CsTlAgTiF6 in F-43m | DFT (LDA) | calculated E_gap 0.00 eV
NbWSe4 in P-6m2, neutral W-on-Se antisite (next to 3 Nb), 24-atom cell | DFT (LDA) | DOS within ~0.4 eV of EF 0.230 states/eV per atom
Ta-W compound TaW2 in #69, neutral Ta-on-W antisite, 36-atom cell, W-rich | DFT (r2SCAN) | formation enthalpy 0.25 eV
Mo3WSeTe7 in #156, Te-site Sb (site 4 of 7), 14.3% Sb | r²SCAN+rVV10 | length of lattice vector a 3.489 angstrom | c-axis length 27.97 angstrom | mean dopant–neighbour distance over the 3 closest atoms 2.769 angstrom | relative change in volume per atom -1.689 %
CaKCO3F, (11-20) slab, about 8 Å thick | DFT-PBE | conduction band minimum below the vacuum level 1.81 eV
Ga4Se3S in #156, neutral Se-on-S antisite, 32-atom cell, from the pure elements | DFT (LDA) (remark: doubtful: it includes the strain energy of another functional's geometry) | formation enthalpy 0.23 eV
zirconium dioxide(1 0 0) surface in #137, 5.4 Å film | DFT (r2SCAN) | IP 5.20 eV
CdGeBr2Cl4, 2D slab | DFT (r2SCAN) | CBM effective mass 4.03 m_0